r2SCAN+rVV10 run on CoSe3V (space group Ama2) finished: computed minimum direct band gap = 0.28 eV
r2SCAN+rVV10 run on (NH4)2CO3·H2O (space group Pnma) finished: ⟨q_Bader⟩(C) = 2.34 e, ⟨q_Bader⟩(H) = 0.53 e, ⟨q_Bader⟩(O) = -1.29 e, ⟨q_Bader⟩(N) = -1.25 e
DFT-r2SCAN run on Cd9K14Tl21 (space group P-62m) finished: K 3p orbital occupancy per atom = 6.0, barycentre of the filled part of the K 3p band referenced to the Fermi energy = -15.75 eV, Cd 4d orbital occupancy per atom = 10, barycentre of the filled part of the Cd 4d band referenced to the Fermi energy = -9.17 eV, Tl 6s orbital occupancy per atom = 1.6, barycentre of the filled part of the Tl 6s band referenced to the Fermi energy = -6.25 eV
DFT-r2SCAN run on LiO12P3Ti2 (space group R-3c) finished: mean Bader atomic volume of lithium = 3.7 Å^3, mean Bader atomic volume of titanium = 6.7 Å^3, mean Bader atomic volume of phosphorus = 2.8 Å^3, mean Bader atomic volume of oxygen = 15.9 Å^3